Compound & Space group & System & Theory & Result \\
\hline
hexagonal Ti$_{3}$Ir$_{2}$PtAl$_{3}$ & P$\bar{6}$2m & - & r2SCAN meta-GGA & lowest optical phonon frequency at Γ (imaginary shown as negative) 94.69 cm⁻¹ \\
tetragonal Nb$_{4}$Mn & I4/m & +1% (001) biaxial strain & r²SCAN+rVV10 & cell volume per atom 17 Å³ per atom \\